1. monoclinic Mg2HfZrTi2O10 (space group #8): DFT-PBEsol (remark: doubtful) average electron effective mass 2.89 m0